Simulation summary

* amorphous CaMgSi2O6, one triplet O2 molecule, at one cell's lowest site, centred 2.03 Å from the nearest atom of the undisturbed glass, closest contact O to O 2.62 Å: r2SCAN on r2SCAN+rVV10 geometries (remark: not checked against measurements; a learned potential made the glass; bonds of the glass change; the search can miss sites where the gas takes an electron or reacts) E(host + dissolved gas) − E(host) − E(free gas) 0.56 eV
* Cl$_2$ adsorbed on fluorinated rutile SnO$_2$(110) with 4.7 terminal and 4.7 bridging F per nm², coverage 0.78 × 10¹⁴ cm⁻², molecular state: r2SCAN+rVV10 (remark: not checked against measurements; the gap nearly closes, so it's sensitive to the cell and method; depends on the slab's thickness) energy of adsorption, negative when adsorption is favorable -0.35 eV